chalcopyrite AgInS2 | derived from AMSET without the carriers' screening of phonons (r²SCAN's bands fitted to HSE06's, with spin-orbit coupling), and from the phonons' Boltzmann equation (r²SCAN+rVV10) | peak figure of merit with electrons at 600 K for the lattice scaled from 300 K 0.56
tetragonal HgMgTe2 (1 0 1) surface (space group I-42d) | r²SCAN+rVV10 | surface energy 0.44 J/m2